With PBEsol, quasi-harmonic to first order, we obtain for YAlSi (space group Cmcm) a mean linear thermal expansion at 300 K by PBEsol of 11.0 10⁻⁶/K, a mean linear thermal expansion from 300 to 1000 K by PBEsol of 11.9 10⁻⁶/K and a mean Grüneisen parameter at 300 K by PBEsol of 1.55. Calculations on CaAlTeBr3 (space group #156) (temperature: 300, carriers: holes, doping: 19) with DFT-r2SCAN yield a mobility of holes at 300 K by AMSET along the second-best axis of 39 cm²/(V s), a share of polar phonons in the pure crystal's scattering of holes at 300 K of 86 %, a holes' deformation potential of 2.2 eV and an electronic permittivity, as AMSET was given it of 3.8. Calculations on ordered BiBr1.5Cl1.5 (space group #147) with G0W0@r²SCAN yield a computed excess of the least direct gap over the band gap by G0W0, before the exciton of 0.03 eV. With DFT-r2SCAN, we obtain for ThPd5 (space group #191) a volume of 18.1 Å³/atom. Calculations on La3Ge2BrCl2 (space group #12) (spin-unpolarized) with r²SCAN+rVV10 yield a volume of 28.4 Å³/atom. Calculations on UMoB4 (space group #191) with DFT-PBE yield a density of 10.58 g/cm³, a cohesive energy of 6.81 eV/atom and a states at Fermi level of 0.79 per eV per atom. With r²SCAN, for the best-conducting or the mean polarisation, we obtain for LiCdIn (space group #187) an energy of the lowest plasmon for the best-conducting or the mean polarisation of 9.64 eV. With r²SCAN+rVV10, we obtain for LiRuAs (space group #129) a computed band gap of 0.00 eV. Calculations on ScAl3O6 (space group #21) with DFT-r2SCAN yield a volume of 13.8 Å³/atom. With DFT-HSE06, we obtain for LiLuTi2O6 (space group R3) a computed band gap of 5.40 eV. Calculations on KOCN (space group #46) with r²SCAN+rVV10 yield a computed band gap of 5.44 eV. With DFT-HSE06, we obtain for Sr2AsCl (space group #166) a computed least direct gap of 2.05 eV.